Computed values

At the DFT-LDA level, the (100) face of orthorhombic Sc$_2$Co$_2$Si [Immm] (7.5 Å film) shows a work function φ of 3.90 eV. According to HSE06 hybrid DFT, a selenium atom occupying a germanium lattice site (Se$_\text{Ge}$) in trigonal GST-147 (1 in 4) (remark: doubtful: the moment doesn't fit the electron count, so bands are partly filled on this k-mesh) has a theoretical energy gap between occupied and unoccupied states of 0.000 eV, a total magnetic moment per cell of 1 Bohr magnetons and a max. atomic spin moment m$_s$ of 0.293 Bohr magnetons. At the SevenNet-l3i5 (machine-learned potential) level, the (100) face of orthorhombic MoCoP [Pnma] (11.5 Å film) shows a surface formation energy of 2.45 J/m2. At the DFT-LDA level, a two-dimensional (2D) nanosheet of CdI2-type vanadium(II) bromide [P-3m1] (1 layer) (remark: not the ground state) shows a max. atomic spin moment m$_s$ of 2.530 Bohr magnetons. According to r2SCAN meta-GGA, the (001) face of orthorhombic NiSbO$_2$ [C222$_1$] (9.8 Å film) has a density of states N(E) averaged over approximately E$_F$ ± 0.2 eV of 0.149 states/eV per atom, a spin polarisation of the electronic states near the Fermi level of -99.40 % and a max. atomic spin moment m$_s$ of 1.080 Bohr magnetons. At the rMS-RPBEl level, V4MoAl [P4/mmm] shows a density of states N(E) averaged over approximately E$_F$ ± 0.4 eV of 0.955 states/eV per atom. According to DFT (PBEsol), the (110) face of cubic Y$_2$RhPd [Fm-3m] (9.7 Å film) has a surface formation energy of 1.22 J/m2. According to HSE06+D3(BJ), a neutral selenium antisite on the sulfur site (Se$_\text{S}$) (site 3 of 3) in monoclinic Hf$_4$S$_3$Se$_4$Te [Pm] (24-atom cell, from the pure elements) (remark: doubtful: it includes the strain energy of another functional's geometry) has a formation energy of 0.45 eV. At the HSE06 hybrid DFT level, the (10-11) face of trigonal HfPt$_2$O$_6$ [P-31m] (12.5 Å film) shows a theoretical minimum direct energy gap of 1.738 eV. According to HSE06 hybrid DFT, the (100) surface of Sn3Ge5C2 [Imm2] (7.7 Å film) has a density of states N(E) averaged over approximately E$_F$ ± 0.2 eV of 0.137 states/eV per atom. According to r2SCAN+D3(BJ), a neutral Se vacancy (site 3 of 3) in Sc6SnSe5 [C2/m] (36-atom cell) has a density of states N(E) averaged over approximately E$_F$ ± 0.4 eV of 0.532 states/eV per atom. According to DFT (PBEsol), a sulfur atom occupying a tellurium lattice site (S$_\text{Te}$) in NiAs-type palladium monotelluride (1 in 16) has an energy of substitution of 0.65 eV. At the DD-r2SCANH level, a neutral missing cadmium atom (v$_\text{Cd}$) (site 2 of 3) in tetragonal MgCd$_5$Te$_6$ [P-4m2] (24-atom cell) (remark: doubtful: the moment doesn't fit the electron count, so bands are partly filled on this k-mesh) shows a theoretical largest gap near E$_F$ of 1.432 eV, a theoretical energy gap between occupied and unoccupied states of 0.000 eV, a total magnetic moment per cell of 1.25 Bohr magnetons and a max. atomic spin moment m$_s$ of 0.234 Bohr magnetons. According to r2SCAN meta-GGA, a lithium atom occupying a copper lattice site (Li$_\text{Cu}$) in tetragonal ZrCuGaGe [P4/nmm] (1 in 8) has a unit-cell edge length a of 3.829 Å, a lattice constant c of 9.040 Å, a mean dopant-site bond length (CN = 12) of 2.738 Å and a lattice volume change on a per-atom basis of 0.229 %. According to DFT (PBEsol), the (0001) face of beta-germanium nitride [P6$_3$/m] (7.7 Å film) has a CBM depth below vacuum of 5.14 eV. At the MACE-MPA-0 (machine-learned potential) level, orthorhombic LaCu$_2$AsP [Cmcm] shows a K$_0$ of 85 GPa. At the HSE06 hybrid DFT level, the (100) face of tetragonal Y$_2$Sc$_2$Ge$_2$N [I4/mmm] (4.3 Å film) shows a density of states N(E) averaged over approximately E$_F$ ± 0.2 eV of 0.863 states/eV per atom. According to r2SCAN meta-GGA, rhombohedral CaSc$_2$MoO$_6$ [R3] has a theoretical largest gap near E$_F$ of 2.588 eV and a theoretical energy gap between occupied and unoccupied states of 0.000 eV. At the HSE12 level, the (10-10) face of rhombohedral Sc$_4$Pd$_2$CuIn [R-3m] (5.4 Å film) shows a density of states N(E) averaged over approximately E$_F$ ± 0.2 eV of 0.488 states/eV per atom. At the DFT-LDA level, Ge substituting for P (8-fold site) in Sr3Cd2P4 [C2/m] (1 in 16) (remark: doubtful: it includes the strain energy of another functional's geometry) shows an energy of substitution of 0.93 eV. According to PET-OMat-S (machine-learned potential), neutral interstitial nitrogen (N$_\text{i}$) in tetragonal Y$_2$AgGe$_2$ [P4/mbm] (30-atom cell, from the pure elements) has a formation energy of -1.36 eV. According to DFT (PBEsol), S substituting for N in Ba3NiN2O [P4/mmm] (1 in 8) (remark: doubtful: the moment doesn't fit the electron count, so bands are partly filled on this k-mesh) has a density of states N(E) averaged over approximately E$_F$ ± 0.4 eV of 0.364 states/eV per atom, a spin polarisation of the electronic states near the Fermi level of 0.05 %, a total magnetic moment per cell of 6.103 Bohr magnetons and a max. atomic spin moment m$_s$ of 0.875 Bohr magnetons. At the DFT-LDA level, ZrMo3S7Cl [P1] (far pair) shows a density of states N(E) averaged over approximately E$_F$ ± 0.4 eV of 0.392 states/eV per atom. According to PET-OMat-S (machine-learned potential), a neutral missing rubidium atom (v$_\text{Rb}$) in rhombohedral CsRb$_2$Ag$_3$Bi$_2$ [R-3m] (32-atom cell, from the pure elements) has a formation energy of 1.04 eV.